Computed values

Compound  Space group  System  Functional  Remark  Substitution energy [eV]
Bi3SbS3Te3  Cm  iodine-on-sulfur substitution (next to 3 Bi), 1 in 9  rVV10  -  0.01
nickel  -  niobium on a lattice site, 1 in 27  optB88-vdW  doubtful: it includes the strain energy of another functional's geometry  -0.90
hafnium digermanide  P3212  tantalum-on-hafnium substitution, 1 in 9  BEEF-vdW  doubtful: it includes the strain energy of another functional's geometry  0.58
gahnite (zinc aluminate)  -  platinum-on-zinc substitution, 1 in 4  r2SCAN meta-GGA  -  6.35
HfPd12In3  P4/mmm  platinum-on-palladium substitution (site 2 of 5), 1 in 24  r2SCAN+SOC  doubtful: it includes the strain energy of another functional's geometry  0.08
L12 Fe3Ga  -  indium-on-gallium substitution, 1 in 8  DFT (PBEsol)  -  1.37
HfTaSe  P4/nmm  molybdenum-on-tantalum substitution, 1 in 8  PET-OMat-S (machine-learned potential)  doubtful: it includes the strain energy of another functional's geometry  0.02
In3Ga3N5As  Cm  S substituting for N (site 4 of 5), 1 in 15  r2SCAN meta-GGA  -  -1.25
lead(II) oxide  P4/nmm  rhenium-on-lead substitution, 1 in 16  rVV10  -  2.41
half-Heusler TiPtGe  F-43m  Na substituting for Ge, 1 in 8  r2SCAN meta-GGA  -  3.80
Pb7S3Se3Te  Cm  Na substituting for Pb (site 2 of 7), 1 in 21  DFT (PBEsol)  -  -0.56
CdZn2S3  Imm2  indium-on-cadmium substitution, 1 in 5  r2SCAN meta-GGA  -  1.41
CrFeRh4Ga2  P4/mmm  Pd substituting for Rh, 1 in 16  r2SCAN+rVV10  doubtful: it includes the strain energy of another functional's geometry  0.51
Sc3NiGa2Al3  P31m  copper-on-gallium substitution, 1 in 6  r2SCAN meta-GGA  -  0.82
Zn3Ta2O8  C2/c  mercury-on-zinc substitution (site 2 of 2), 1 in 6  HSE06 hybrid DFT  -  3.12
ordered Cd0.25Hg0.75Se  Pmn21  phosphorus-on-selenium substitution (site 1 of 3), 1 in 16  r2SCAN meta-GGA  -  1.55
NiAs-type aluminum arsenide  -  nickel-on-aluminum substitution, 1 in 18  HSE06 hybrid DFT  doubtful: it includes the strain energy of another functional's geometry  0.83
MgNi2AsO6  R3  tellurium-on-arsenic substitution, 1 in 4  OFR2  doubtful: it includes the strain energy of another functional's geometry  1.00
Mg3Cu8In  Cm  Li substituting for Cu (site 1 of 4), 1 in 24  DFT (PBEsol)  -  -0.01
Y2IrRh  Fm-3m  platinum-on-iridium substitution, 1 in 8  r2SCAN meta-GGA  -  -0.78
scandium(III) selenide  C2/c  lead-on-scandium substitution (site 1 of 2), 1 in 12  r2SCAN+rVV10  doubtful: it includes the strain energy of another functional's geometry  4.85
dinickel boride  I4/mcm  indium-on-boron substitution, 1 in 8  WC  doubtful: it includes the strain energy of another functional's geometry  4.44
Nb9Mo7  Pm-3m  chromium-on-molybdenum substitution (site 2 of 3), 1 in 14  HSE06 hybrid DFT  -  1.57
ordered InAs0.4Sb0.6  Cm  silicon-on-antimony substitution (site 2 of 3), 1 in 9  vdW-DF2  doubtful: it includes the strain energy of another functional's geometry  1.11